Formula	Space group	System	Functional	Remark	Result
CrAs2Se6	R3	-	rev-vdW-DF2	-	density of states within about 0.2 eV of the Fermi level 0.517 states/eV per atom; spin polarisation near the Fermi level 70.92 %; largest spin moment on one atom 2.466 μB
Cu3AsTe4	Pm	-	PBEsol	-	density of states within about 0.2 eV of the Fermi level 0.499 states/eV per atom
epsilon-Pu	Im-3m	-	vdW-DF-cx	not the ground state	density of states within about 0.2 eV of the Fermi level 5.609 states/eV per atom; mean Fermi velocity 1.555 10⁵ m/s; spin polarisation near the Fermi level 79.90 %; largest spin moment on one atom 5.392 μB
LiO3	No. 44	sheared by +3.6% between the [010] and [100] axes	PBEsol	-	density of states within about 0.2 eV of the Fermi level 0.190 states/eV per atom; mean Fermi velocity 3.514 10⁵ m/s; energy relative to the unstrained cell 1.152 meV/atom; shear stress 1.087 GPa
Cu3ZnAl2	No. 123	-	AM05	-	density of states within about 0.2 eV of the Fermi level 0.212 states/eV per atom
HfPt3Si4	No. 6	-	PBEsol	-	density of states within about 0.2 eV of the Fermi level 0.345 states/eV per atom
WIr3	No. 221	-	PBEsol	-	density of states within about 0.2 eV of the Fermi level 0.691 states/eV per atom; mean Fermi velocity 4.674 10⁵ m/s
Sc3CoCd	No. 194	-	WC	-	density of states within about 0.2 eV of the Fermi level 1.237 states/eV per atom
AlMo5	Cmmm	-1.5% biaxial strain in the (010) plane	HSE06	-	density of states within about 0.2 eV of the Fermi level 0.620 states/eV per atom; energy relative to the unstrained cell 7.493 meV/atom; mean in-plane stress, positive in tension -5.312 GPa
Ti3SiC	No. 63	-	optB88-vdW	-	density of states within about 0.2 eV of the Fermi level 0.643 states/eV per atom
ordered GaAs0.4Sb0.6	No. 160	(0001) in-plane biaxial strain of -0.75%	r²SCAN	-	density of states within about 0.2 eV of the Fermi level 0.021 states/eV per atom; energy relative to the unstrained cell 1.379 meV/atom; mean in-plane stress, positive in tension -1.039 GPa
Pd5Ag2S	No. 107	-	PBEsol	-	density of states within about 0.2 eV of the Fermi level 0.401 states/eV per atom; shear modulus (Hill average) 37.12 GPa; Young's modulus (Hill average) 102.4 GPa; elastic constant C11 159.0 GPa; elastic constant C12 136.9 GPa; elastic constant C13 110.8 GPa